| Crystal | Case | Functional | Remark | Result |
|---|---|---|---|---|
| Ru(0001), with a quarter layer of O in hcp hollows (2×2) | reaction MoCl5 → MoCl4* + Cl* at a full inhibitor layer of aniline (bound by aniline → C6H6N* + ½ H2; 4.0 per nm²), less one molecule per cell,, 1.76 nm² cell, gas at 10 Pa | transition-state theory on rev-vdW-DF2//r²SCAN+rVV10 | not checked against measurements; the product can fall back, so it assumes a further step that takes 1 s; with estimated vibrations | common logarithm of the net per-site reaction rate in s⁻¹ at 250 °C, competition from other reactions ignored -6.5; common logarithm of the net per-site reaction rate in s⁻¹ at 400 °C, competition from other reactions ignored -4.9; common logarithm of the net per-site reaction rate in s⁻¹ at 550 °C, competition from other reactions ignored -3.9 |
| (2×1) oxygen-covered Mo(110) surface (½ ML in threefold sites) | reaction [C6H5N]H* + Hf(NMe2)4 → [C6H5N]Hf(NMe2)3* + HNMe2 (Hf(NMe2)4 = tetrakis(dimethylamido)hafnium) at a full inhibitor layer of aniline (bound by aniline → C6H6N* + ½ H2; 3.9 per nm²), less one molecule per cell,, 10 Pa gas pressure, 1.82 nm² cell | transition-state theory on rev-vdW-DF2//r²SCAN+rVV10 | not checked against measurements; from a constrained structure, not a true saddle; with estimated vibrations | common logarithm of the net per-site reaction rate in s⁻¹ at 150 °C, competition from other reactions ignored -21.1; common logarithm of the net per-site reaction rate in s⁻¹ at 250 °C, competition from other reactions ignored -18.5; common logarithm of the net per-site reaction rate in s⁻¹ at 350 °C, competition from other reactions ignored -16.7 |
| a-Al₂O₃ with a surface OH coverage of 7.2 per nm² | reaction O-H* + SiHCl3 → O-SiHCl2* + HCl, 10 Pa gas pressure, 1.11 nm² cell | transition-state theory on ωB97M-V//r²SCAN+rVV10 | r2SCAN+rVV10 missed its lab check on sticking probabilities; a lower path may exist; an adduct forms first, over the path's highest saddle; includes a surface proton's move; one patch of a glass that a learned potential made; other bonds change too; the slab has a lower form | common logarithm of the net per-site reaction rate in s⁻¹ at 150 °C, competition from other reactions ignored 4.0; common logarithm of the net per-site reaction rate in s⁻¹ at 250 °C, competition from other reactions ignored 3.3; common logarithm of the net per-site reaction rate in s⁻¹ at 350 °C, competition from other reactions ignored 2.8; common logarithm of the net per-site reaction rate in s⁻¹ at 450 °C, competition from other reactions ignored 2.4 |
| α-cristobalite SiO2(101) with 4.9 Cl per nm² | reaction Cl* + Hf(MeCp)2Me(OMe) → Me* + Hf(MeCp)2Cl(OMe) (Hf(MeCp)2Me(OMe) = methoxo(methyl)bis(methylcyclopentadienyl)hafnium), 1.63 nm² cell, gas at 10 Pa | transition-state theory on rev-vdW-DF2//r²SCAN+rVV10 | this method missed its lab check on sticking probabilities; a higher saddle may lie on the way; with estimated vibrations | common logarithm of the net per-site reaction rate in s⁻¹ at 150 °C, competition from other reactions ignored -12.4; common logarithm of the net per-site reaction rate in s⁻¹ at 250 °C, competition from other reactions ignored -11.0; common logarithm of the net per-site reaction rate in s⁻¹ at 350 °C, competition from other reactions ignored -10.0; common logarithm of the net per-site reaction rate in s⁻¹ at 450 °C, competition from other reactions ignored -9.3 |
| W(110), with half a layer of O in threefold hollows (2×1) | reaction [C4H9S]* + Ru(EtCp)2 → EtCp* + [C4H9S]Ru(EtCp) (Ru(EtCp)2 = bis(ethylcyclopentadienyl)ruthenium) at a full inhibitor layer of butanethiol (bound by BuSH → C4H9S* + ½ H2; 5.3 per nm²), 1.70 nm² cell, gas at 10 Pa | transition-state theory on rev-vdW-DF2//r²SCAN+rVV10 | not checked against measurements; an inhibitor lifts off the surface, over an unknown barrier; from a constrained structure, not a true saddle; the final products' energy is unknown; with estimated vibrations | common logarithm of the net per-site reaction rate in s⁻¹ at 150 °C, competition from other reactions ignored -72.7; common logarithm of the net per-site reaction rate in s⁻¹ at 250 °C, competition from other reactions ignored -59.0; common logarithm of the net per-site reaction rate in s⁻¹ at 350 °C, competition from other reactions ignored -49.6 |
| germanium (100) surface, 2×1 dimer reconstruction, with one hydrogen atom on each dimer atom | reaction Ge-H* + Si2H6 → Ge-SiH2(SiH3)* + H2, 10 Pa gas pressure, 1.28 nm² cell | transition-state theory on rev-vdW-DF2//r²SCAN+rVV10 | this method missed its lab check on sticking probabilities; other bonds change too | common logarithm of the net per-site reaction rate in s⁻¹ at 150 °C, competition from other reactions ignored -12.9; common logarithm of the net per-site reaction rate in s⁻¹ at 250 °C, competition from other reactions ignored -10.1; common logarithm of the net per-site reaction rate in s⁻¹ at 350 °C, competition from other reactions ignored -8.1; common logarithm of the net per-site reaction rate in s⁻¹ at 450 °C, competition from other reactions ignored -6.7 |
| bare Cu(111) surface | reaction [C8H17O3P]H* + HfCp(NMe2)3 → [C8H17O3P]Hf(C5H5)(NMe2)2* + HNMe2 (HfCp(NMe2)3 = (cyclopentadienyl)tris(dimethylamido)hafnium) at a full inhibitor layer of octylphosphonic acid (bound by OctPO3H2 → PC8H18O3* + ½ H2; 5.4 per nm²), 10 Pa gas pressure, 1.48 nm² cell | transition-state theory on optB88-vdW//r²SCAN+rVV10 | not checked against measurements; from a constrained structure, not a true saddle; the final products' energy is unknown; with estimated vibrations | common logarithm of the net per-site reaction rate in s⁻¹ at 150 °C, competition from other reactions ignored -127.0; common logarithm of the net per-site reaction rate in s⁻¹ at 250 °C, competition from other reactions ignored -103.2; common logarithm of the net per-site reaction rate in s⁻¹ at 350 °C, competition from other reactions ignored -87.0 |
| bare Co(0001) surface | reaction [C4H7O]* + MoCl5 → Cl* + [C4H7O]MoCl4* at a full inhibitor layer of butanal (bound by butanal → C4H7O* + ½ H2; 6.1 per nm²), less one molecule per cell,, 10 Pa gas pressure, 1.47 nm² cell | transition-state theory on r²SCAN+rVV10 | not checked against measurements; from a constrained structure, not a true saddle; the adsorbed precursor is ionized, so this holds only at about one per cell; the product can fall back, so it assumes a further step that takes 1 s; the reference layer relaxed to a lower form; the top may be a constrained point on the way into the layer; with estimated vibrations | common logarithm of the net per-site reaction rate in s⁻¹ at 250 °C, competition from other reactions ignored -0.2; common logarithm of the net per-site reaction rate in s⁻¹ at 400 °C, competition from other reactions ignored -3.3; common logarithm of the net per-site reaction rate in s⁻¹ at 550 °C, competition from other reactions ignored -5.2 |
| pristine TiN(100) | reaction C2H5S* → C2H4 + S* + H* at a full inhibitor layer of diethyl sulfide (bound by Et2S → C2H5S* + C2H5*; 2.2 per nm²), in-plane cell area 1.78 nm² | transition-state theory on optB88-vdW//r²SCAN+rVV10 | r2SCAN+rVV10 missed its lab check on layers' densities and losses; with estimated vibrations | common logarithm of the net per-site reaction rate in s⁻¹ at 150 °C, competition from other reactions ignored -8.5; common logarithm of the net per-site reaction rate in s⁻¹ at 250 °C, competition from other reactions ignored -4.3; common logarithm of the net per-site reaction rate in s⁻¹ at 350 °C, competition from other reactions ignored -1.5; common logarithm of the net per-site reaction rate in s⁻¹ at 450 °C, competition from other reactions ignored 0.6 |
| silicon (100) surface, 2×1 dimer reconstruction, with one hydrogen atom on each dimer atom | reaction Hf(MeCp)2Me(OMe) → Hf(MeCp)2(OMe)* + Me* (opening one of the surface's Si-Si bonds; Hf(MeCp)2Me(OMe) = methoxo(methyl)bis(methylcyclopentadienyl)hafnium), 10 Pa gas pressure, 1.18 nm² cell | transition-state theory on rev-vdW-DF2//r²SCAN+rVV10 | this method missed its lab check on sticking probabilities; from a constrained structure, not a true saddle; the product can fall back, so it assumes a further step that takes 1 s; with estimated vibrations | common logarithm of the net per-site reaction rate in s⁻¹ at 150 °C, competition from other reactions ignored -12.6; common logarithm of the net per-site reaction rate in s⁻¹ at 250 °C, competition from other reactions ignored -11.4; common logarithm of the net per-site reaction rate in s⁻¹ at 350 °C, competition from other reactions ignored -12.1; common logarithm of the net per-site reaction rate in s⁻¹ at 450 °C, competition from other reactions ignored -12.7 |
| a-HfO₂ with chemisorbed Mo(NMe2)3 (OH: 6.7 nm⁻², bound through O, formed from Mo(NMe2)4 + O-H* with HNMe2 released) | reaction Mo(NMe2)3* + H2 → MoH(NMe2)2* + HNMe2, 10 Pa gas pressure, 1.19 nm² cell | transition-state theory on HSE06-D3(BJ)//r²SCAN+rVV10 | not checked against measurements; one patch of a glass that a learned potential made; the precursor's own reaction is doubtful | common logarithm of the net per-site reaction rate in s⁻¹ at 150 °C, competition from other reactions ignored -6.2; common logarithm of the net per-site reaction rate in s⁻¹ at 250 °C, competition from other reactions ignored -4.5; common logarithm of the net per-site reaction rate in s⁻¹ at 350 °C, competition from other reactions ignored -3.3; common logarithm of the net per-site reaction rate in s⁻¹ at 450 °C, competition from other reactions ignored -2.5 |
| clean NiSi(010) (Pnma setting, b the shortest axis) | reaction Ru(EtCp)2 → C14H17Ru* + H* (by C-H scission; Ru(EtCp)2 = bis(ethylcyclopentadienyl)ruthenium), 10 Pa gas pressure, 1.13 nm² cell | transition-state theory on optB88-vdW//r²SCAN+rVV10 | r2SCAN+rVV10 missed its lab check on sticking probabilities; a higher saddle may lie on the way; assumes that the H is carried off; crowded by its periodic images; the adsorbed molecule has a nearly broken bond; the slab has a lower form; with estimated vibrations | common logarithm of the net per-site reaction rate in s⁻¹ at 150 °C, competition from other reactions ignored 1.8; common logarithm of the net per-site reaction rate in s⁻¹ at 250 °C, competition from other reactions ignored 3.8; common logarithm of the net per-site reaction rate in s⁻¹ at 350 °C, competition from other reactions ignored 4.1; common logarithm of the net per-site reaction rate in s⁻¹ at 450 °C, competition from other reactions ignored 4.1 |
| bare Rh(111) surface | reaction Ru(tmm)(CO)3 → C7H5O3Ru* + H* (by C-H scission; Ru(tmm)(CO)3 = tricarbonyl(trimethylenemethane)ruthenium) at a full inhibitor layer of (dimethylamino)trimethylsilane (bound by SiMe3(NMe2) → SiC5H14N* + ½ H2; 2.0 per nm²), 10 Pa gas pressure, 0.99 nm² cell | transition-state theory on optB88-vdW//r²SCAN+rVV10 | not checked against measurements; assumes that the H is carried off; its electronic state is in doubt; r2SCAN+rVV10's magnetism here may be an artefact; with estimated vibrations | common logarithm of the net per-site reaction rate in s⁻¹ at 150 °C, competition from other reactions ignored -5.1; common logarithm of the net per-site reaction rate in s⁻¹ at 250 °C, competition from other reactions ignored -4.6; common logarithm of the net per-site reaction rate in s⁻¹ at 350 °C, competition from other reactions ignored -4.2 |
| hydroxylated monoclinic ZrO₂(-111), with 4.5 bridging OH per nm², carrying the product of O-H* + MoOF₄ → O-MoOF₃* + HF | reaction MoOF3* + H2 → MoHF3(OH)*, 10 Pa gas pressure, 1.33 nm² cell | transition-state theory on rev-vdW-DF2//r²SCAN+rVV10 | not checked against measurements; includes a rearrangement of the surface; the product can fall back, so it assumes a further step that takes 1 s; with estimated vibrations | common logarithm of the net per-site reaction rate in s⁻¹ at 150 °C, competition from other reactions ignored -15.9; common logarithm of the net per-site reaction rate in s⁻¹ at 250 °C, competition from other reactions ignored -15.1; common logarithm of the net per-site reaction rate in s⁻¹ at 350 °C, competition from other reactions ignored -14.5; common logarithm of the net per-site reaction rate in s⁻¹ at 450 °C, competition from other reactions ignored -14.1 |
| Cu2O(100) with 5.6 bridging OH per nm² (a model of copper's native oxide), carrying the product of Mo(C6H6)2 → C12H11Mo* + H* (by C-H scission) | reaction Mo(C6H6)(C6H5)* + H2 → Mo(C6H5)(H2)* + C6H6 (with the co-reactant's H-H bond parted), 10 Pa gas pressure, 1.43 nm² cell | transition-state theory on rev-vdW-DF2//r²SCAN+rVV10 | not checked against measurements; a higher saddle may lie on the way; a lower path may exist; an approximate top, which may be no true saddle; an unconfirmed saddle; the precursor's own reaction is doubtful; with estimated vibrations | common logarithm of the net per-site reaction rate in s⁻¹ at 150 °C, competition from other reactions ignored -12.9; common logarithm of the net per-site reaction rate in s⁻¹ at 250 °C, competition from other reactions ignored -9.7; common logarithm of the net per-site reaction rate in s⁻¹ at 350 °C, competition from other reactions ignored -7.5; common logarithm of the net per-site reaction rate in s⁻¹ at 450 °C, competition from other reactions ignored -5.9 |
| amorphous TiO2 with 4.1 OH per nm², carrying the product of Ru(acac)2(CO)2 → Ru(acac)2(CO)* + CO | reaction Ru(acac)2(CO)* + H2 → RuH(acac)(CO)* + Hacac, 10 Pa gas pressure, 1.46 nm² cell | transition-state theory on optB88-vdW//r²SCAN+rVV10 | not checked against measurements; one patch of a glass that a learned potential made | common logarithm of the net per-site reaction rate in s⁻¹ at 150 °C, competition from other reactions ignored -10.4; common logarithm of the net per-site reaction rate in s⁻¹ at 250 °C, competition from other reactions ignored -8.1; common logarithm of the net per-site reaction rate in s⁻¹ at 350 °C, competition from other reactions ignored -6.5; common logarithm of the net per-site reaction rate in s⁻¹ at 450 °C, competition from other reactions ignored -5.3 |
| β-Si3N4(0001) with 6.0 OH and 6.0 NH per nm², carrying the product of O-H* + Mo(C6H6)2 → O-Mo(C6H6)(C6H6·H)* | reaction Mo(C6H6)(C6H6·H)* + H2 → Mo(C6H6·H)(H2)* + C6H6 (with the co-reactant's H-H bond parted), 1.50 nm² cell, gas at 10 Pa | transition-state theory on r²SCAN+rVV10 | not checked against measurements; a lower path may exist; a structure isn't fully relaxed; its electronic state is in doubt; the saddle may be that of another motion; the slab has a lower form | common logarithm of the net per-site reaction rate in s⁻¹ at 150 °C, competition from other reactions ignored -6.0; common logarithm of the net per-site reaction rate in s⁻¹ at 250 °C, competition from other reactions ignored -4.0; common logarithm of the net per-site reaction rate in s⁻¹ at 350 °C, competition from other reactions ignored -2.7; common logarithm of the net per-site reaction rate in s⁻¹ at 450 °C, competition from other reactions ignored -1.7 |
| bare Pt(111) surface | reaction [C4H10O3P]* + Ru(tmm)(CO)3 → [C4H10O3P]Ru(tmm)(CO)2* + CO (Ru(tmm)(CO)3 = tricarbonyl(trimethylenemethane)ruthenium) at a full inhibitor layer of butylphosphonic acid (bound by BuPO3H2 → PC4H10O3* + ½ H2; 4.8 per nm²), less one molecule per cell,, 10 Pa gas pressure, 1.67 nm² cell | transition-state theory on rev-vdW-DF2//r²SCAN+rVV10 | not checked against measurements; from a constrained structure, not a true saddle; the reference layer relaxed to a lower form; with estimated vibrations | common logarithm of the net per-site reaction rate in s⁻¹ at 150 °C, competition from other reactions ignored -17.2; common logarithm of the net per-site reaction rate in s⁻¹ at 250 °C, competition from other reactions ignored -14.3; common logarithm of the net per-site reaction rate in s⁻¹ at 350 °C, competition from other reactions ignored -12.3 |
| bare WC(0001), W-terminated | reaction Ru(tmm)(CO)3 → Ru(tmm)(CO)2* + CO* (Ru(tmm)(CO)3 = tricarbonyl(trimethylenemethane)ruthenium), 10 Pa gas pressure, 0.88 nm² cell | transition-state theory on optB88-vdW//r²SCAN+rVV10 | r2SCAN+rVV10 missed its lab check on sticking probabilities; a lower path may exist; the adsorbed molecule has a nearly broken bond; the product can fall back, so it assumes a further step that takes 1 s | common logarithm of the net per-site reaction rate in s⁻¹ at 150 °C, competition from other reactions ignored -2.4; common logarithm of the net per-site reaction rate in s⁻¹ at 250 °C, competition from other reactions ignored -1.8; common logarithm of the net per-site reaction rate in s⁻¹ at 350 °C, competition from other reactions ignored -1.4; common logarithm of the net per-site reaction rate in s⁻¹ at 450 °C, competition from other reactions ignored -1.1 |
| 2×1 reconstruction of the Si₀.₅Ge₀.₅ (100) surface terminated with one hydrogen per dimerized atom | reaction Ge-H* + RuO4 → Ge-(RuO4·H)*, 10 Pa gas pressure, 1.22 nm² cell | transition-state theory on HSE06-D3(BJ)//r²SCAN+rVV10 | r2SCAN+rVV10 missed its lab check on sticking probabilities; a lower, reacted state exists; one random arrangement of the alloy; with estimated vibrations | common logarithm of the net per-site reaction rate in s⁻¹ at 150 °C, competition from other reactions ignored 4.2; common logarithm of the net per-site reaction rate in s⁻¹ at 250 °C, competition from other reactions ignored 3.8; common logarithm of the net per-site reaction rate in s⁻¹ at 350 °C, competition from other reactions ignored 3.5; common logarithm of the net per-site reaction rate in s⁻¹ at 450 °C, competition from other reactions ignored 3.2 |
| hydroxylated hexagonal La₂O₃(0001) (10.0 OH/nm²) | reaction O-H* + Ru(EtCp)2 → O-Ru(EtCp)* + EtCpH (Ru(EtCp)2 = bis(ethylcyclopentadienyl)ruthenium), 10 Pa gas pressure, 1.20 nm² cell | transition-state theory on HSE06-D3(BJ)//r²SCAN+rVV10 | r2SCAN+rVV10 missed its lab check on sticking probabilities; the slab has a lower form; the surface has many forms, and lower ones may exist | common logarithm of the net per-site reaction rate in s⁻¹ at 150 °C, competition from other reactions ignored -17.1; common logarithm of the net per-site reaction rate in s⁻¹ at 250 °C, competition from other reactions ignored -13.9; common logarithm of the net per-site reaction rate in s⁻¹ at 350 °C, competition from other reactions ignored -11.9; common logarithm of the net per-site reaction rate in s⁻¹ at 450 °C, competition from other reactions ignored -10.4 |